Calculated properties

compound	case	method	remark	Arrhenius activation energy of the surface reaction starting from the adsorbed state at 400 °C [eV]	log k (base 10, k in s⁻¹) for the surface reaction from the adsorbed state at 400 °C	log10 of the fraction of impinging molecules that react at 400 °C
non-crystalline Al2O3 with 7.2 surface OH groups per square nanometer	reaction [C6H6N]* + WOCl4 → Cl* + [C6H6N]WOCl3 at a full inhibitor layer of aniline (bound by aniline + OH* → C6H6N* + H2O; 4.5 per nm²), A = 1.11 nm², P = 10 Pa	transition-state theory on optB88-vdW//r2SCAN+rVV10	not checked against measurements; from a constrained structure, not a true saddle; one patch of a glass that a learned potential made; the constraint may raise the top; the slab has a lower form; with estimated vibrations	2.39	-5.1	-17.8